Simulation summary

YRh3Sn2 (P6/mmm); r²SCAN; Sn 5p orbital occupancy per atom: 2.7; occupied Sn 5p band centre relative to E_F: -3.73 eV
CoRu2B2 (P4/mbm); r²SCAN; magnetic moment per atom: 0.0 μB per atom
V3Al2C (P4132); r²SCAN; unscreened Drude plasma energy: 2.03 eV; position of the lowest plasmon resonance: 19.48 eV; solar absorptance at zero transmittance: 45 %; fraction of daylight transmitted by a 10-nm-thick film: 25 %; interband ε_2 averaged over 800–2500 nm: 38
La2Ni3RhAs4 (P-4m2); r²SCAN; average Bader charge of La: 1.57 e; average Bader charge of Ni: -0.10 e; average Bader charge of Rh: -0.49 e; average Bader charge of As: -0.59 e